FeCo4Ni2(11-20) surface (R3m, no. 160), 3.7 Å thick layer by r²SCAN -> workfunction 4.19 eV
VW (P4/nmm), (101) surface, 8.2 Å film by r2SCAN+SOC -> workfunction 4.25 eV
Y2PtTe, (11-20) film, about 12 Å thick (on the ordered crystal's own axes) by vdW-DF-C09 (remark: doubtful) -> workfunction 3.12 eV
Y2Pt2Bi (P4/mbm), (100) surface, 11.8 Å film by AM05 -> workfunction 3.02 eV
AuCu2Sn3(11-20) surface (R-3, no. 148), 3.6 Å thick layer by PBEsol -> workfunction 4.38 eV
YFe2Ge2(100) surface (I4/mmm, no. 139), 7.9 Å thick layer by optB88-vdW -> workfunction 4.11 eV
MgVN2(10-10) surface (R-3m, no. 166), 4.2 Å thick layer by mBEEF (remark: doubtful) -> workfunction 4.38 eV
Sc2O(101) surface (I4_1/amd, no. 141), 11.9 Å thick layer by r2SCAN+D3(BJ)-ATM -> workfunction 3.12 eV